When FeAu2Ag6 (space group C2/m, monoclinic) is calculated with PBEsol+DMFT, the highest long-lived on-site d-electron moment in the paramagnetic (PM) phase is 2.766 Bohr magnetons and the highest instantaneous on-site magnetic moment of the d electrons is 2.855 Bohr magnetons.